## WSc$_{2}$O$_{6}$ [Pbcn]
r²SCAN results
mass density: 5.91 g/cm3
decomposition energy ΔE$_{d}$ (compound minus competing phases): -6 meV per atom
cohesion energy: 6.88 eV atom⁻¹

## Zr7Ta8ReC16 [P-1]
PBEsol results
mass density: 11.06 g/cm3
decomposition energy ΔE$_{d}$ (compound minus competing phases): 53 meV per atom
density of states at the Fermi energy: 0.24 per eV per atom

## InAsSe [Pbam]
r2SCAN+rVV10 results
mass density: 5.51 g/cm3
decomposition energy ΔE$_{d}$ (compound minus competing phases): 21 meV per atom
cohesion energy: 3.24 eV atom⁻¹

## ZnBa$_{2}$Sb$_{2}$ [Ibam]
r2SCAN+rVV10 results
mass density: 5.46 g/cm3
decomposition energy ΔE$_{d}$ (compound minus competing phases): -58 meV per atom
cohesion energy: 3.42 eV atom⁻¹